Calculated properties

[DFT (PBEsol)] AlYC (No. 63): density of states within about 0.2 eV of the Fermi level = 0.136 states/eV per atom, shear modulus (Hill average) = 76.21 GPa, Young's modulus (Hill average) = 184.8 GPa, Drude plasma energy (mean over directions) = 2.817 eV, resistivity times mean free path, ρλ (mean over directions) = 38.51 10⁻¹⁶ Ω m², Poisson's ratio (Hill average) = 0.213
[DFT (r2SCAN)] MgBa2SeO6 (No. 225): volume = 12.6 Å³/atom
[hybrid DFT (HSE06)] ordered AgInSe0.5S1.5 (No. 5), (001) in-plane biaxial strain of +0.5%: calculated band gap = 1.37 eV
[r2SCAN+SOC] ZnPtSr2 (No. 160): energy of formation = -0.63 eV/atom
[DFT (r2SCAN)] ordered Cd0.8Mg0.2Se0.8Te0.2 (No. 44): volume = 29.6 Å³/atom
[DFT (r2SCAN)] B2PAs (No. 122), -3% uniaxial strain parallel to [110]: mean transverse strain = 0.344 %
[DFT (PBEsol)] CoPd7 (Fm-3m): bulk modulus = 205 GPa
[DFT (PBEsol)] B2 RuTi (No. 221), +6.75% shear deformation between [001] and [110]: density of states within about 0.2 eV of the Fermi level = 0.255 states/eV per atom, mean Fermi velocity = 7.277 10⁵ m/s, energy relative to the unstrained cell = 18.32 meV/atom, shear stress = 6.252 GPa
[DFT (PBEsol)] Ga2TeS2 (No. 109): energy of formation = -0.57 eV/atom
[PBEsol+DMFT] TiSiC2 (No. 186): largest lasting moment of a d shell in the paramagnet = 0.000 μB, largest instantaneous moment of a d shell = 1.458 μB
[HSEsol] MnTi3Mo2 (No. 166): bulk modulus = 189 GPa
[LDA (VWN)] ordered Zr0.5Ti0.5Te2 (No. 10), +1.8% shear deformation between [010] and [100] (remark: doubtful): density of states within about 0.2 eV of the Fermi level = 0.378 states/eV per atom
[hybrid DFT (HSE06)] AgRuSr2N (No. 123): volume = 22.5 Å³/atom
[DFT (r2SCAN)] ordered Sc0.375In0.375Al0.125Ga0.125N (No. 10): mean distance from Ga to its 6 nearest neighbours = 2.204 Å, mean distance from Al to its 6 nearest neighbours = 2.149 Å
[DFT (r2SCAN)] PdSn (P63/mmc): density = 9.291 g/cm³, mean distance to the nearest neighbour = 2.738 Å, lattice constant a = 4.080 Å, lattice constant c = 5.581 Å, mean distance from the Pd site to its 8 nearest neighbours = 2.751 Å
[SevenNet-l3i5 (machine-learned potential)] Al4CdSb4Se (No. 160): bulk modulus = 44 GPa
[DFT (r2SCAN)] chalcopyrite ZnSiAs2 (No. 122), at p = 1.5 GPa: lattice constant a = 5.571 Å, lattice constant c = 10.86 Å, density = 4.795 g/cm³, mean distance to the nearest neighbour = 2.373 Å, shortest distance from Si to its first shell of neighbours = 2.353 Å, longest distance from Si to its first shell of neighbours = 2.353 Å; vs experimental value: ZnSiAs2 (chalcopyrite, I-42d) at ambient pressure: a = 5.61, c = 10.88 Å (298 K), density = 4.7 g/cm³
[DFT (PBEsol)] ordered Mg0.5Cd0.5S0.5Se0.5 (No. 25): energy of formation = -0.94 eV/atom
[DFT (r2SCAN)] GaSrB2O6 (No. 148), (0001) in-plane biaxial strain of +1%: volume = 11.4 Å³/atom
[r2SCAN+D3(BJ)] H2HgNCl (No. 51), +0.5% uniaxial strain parallel to [010]: lowest optical phonon at the zone centre (negative if imaginary) = 45.05 cm⁻¹
[DFT (r2SCAN)] Ga2AuPt3Mg4 (No. 5): volume = 17.7 Å³/atom
[DFT (LDA)] SnInSb2 (No. 65), keeping the AuSnSb2 lattice (remark: without LO-TO splitting): top optical phonon = 159 cm-1
[DFT (r2SCAN)] Zn4SSe2Te (Amm2): energy of formation = -0.77 eV/atom
[DFT (LDA)] Pd2Mo (No. 139): calculated band gap = 0.00 eV
[DFT (LDA)] Fe2Co4NiPtB4 (Amm2): net moment = 0.69 μB/atom
[hybrid DFT (HSE06)] PbSnAg2Br6 (No. 8), (001) in-plane biaxial strain of +2%: calculated smallest direct gap = 3.716 eV
[hybrid DFT (HSE06)] SnCdLi2Br6 (No. 146), (10-10) in-plane biaxial strain of -1.5%: calculated smallest direct gap = 3.461 eV, energy relative to the unstrained cell = 1.455 meV/atom, mean in-plane stress, positive in tension = -0.566 GPa
[DFT (PBEsol)] MgZnO2 (P-4m2), -1% uniaxial strain along [001]: energy relative to the unstrained cell = 0.221 meV/atom, uniaxial stress, positive in tension = -0.465 GPa
[HISS+SOC] GaIn2As2Sb (No. 164), +3.38% shear deformation between [0001] and [1-100]: density of states within about 0.2 eV of the Fermi level = 0.407 states/eV per atom
[r2SCAN+D4] BiLiS2 (No. 166), (0001) in-plane biaxial strain of -0.75%: volume = 20.9 Å³/atom
[PET-OMAD-S (machine-learned potential)] PdCu4As (F-43m): lowest optical phonon at the zone centre (negative if imaginary) = -63.72 cm⁻¹
[DFT (PBEsol)] ZnPdRhIn (No. 216): energy of formation = -0.47 eV/atom